Co2ZrP2 (#164) was studied in MACE-MPA-0 (machine-learned potential), where its bulk modulus equals 152 GPa.
Within PBEsol, AlAgPdHf (#216) is found to have a bulk modulus of 153 GPa.
Within PET-OMat-S (machine-learned potential), Ni2BC (#9) is found to have a bulk modulus of 131 GPa.
Within PBEsol, PdCuSc3 (#10) is found to have a bulk modulus of 86 GPa.
Within HSE06, ordered Sn0.75Ge0.25O2 (#21) is found to have a bulk modulus of 177 GPa.
Within MACE-MPA-0 (machine-learned potential), ZnSiO3 (R-3c) is found to have a bulk modulus of 230 GPa. In experiments on ZnSiO3 (high-pressure P21/c clinopyroxene), the bulk modulus is 68 GPa (high-pressure phase, K0 referred to zero pressure).
Ir3Fe (#221) was studied in PET-OMat-S (machine-learned potential), where its bulk modulus equals 149 GPa.
TaCu3S3Te (#160) was studied in MACE-MPA-0 (machine-learned potential), where its bulk modulus equals 32 GPa.